DFT results

With DFT (r2SCAN), we obtain for a PtPdNi2Si2(11-20) slab (P3m1, no. 156) (3.9 Å film) a mean density of states in a window of roughly ±0.2 eV centred on EF of 0.656 states/eV per atom.